cubic ordered PuAs0.75P0.25 in Pm-3m, cubic, (001) in-plane biaxial strain of +1.5% by GGA-PBEsol => density 10.64 g cm⁻³, mean nearest-neighbor separation 2.854 Å, min. As–1NN distance 2.854 Å, distance from arsenic to the furthest atom in its first coordination sphere 2.902 Å, strain along the (001) plane normal -0.167 %
orthorhombic TiCo6Si5 in Cmmm, orthorhombic by r²SCAN (remark: doubtful) => V/N 10.9 Å³/atom